First-principles data

When Si substituting for Mo at the coincidence interface of tetragonal MoSi2(110) with TiN(001) (Γ = 1/1.06 nm⁻² (antisite atoms), 6:12 surface-cell registry, azimuthal rotation 1.7°, TiN strained 2.7% and -3.8%) is calculated with r²SCAN (remark: not checked against measurements; an idealized interface, with no sites tried inside the TiN), the free-surface segregation energy from a substitutional site in bulk MoSi2 (negative if bound) (antisite atom on the MoSi2 fracture surface) is -4.86 eV.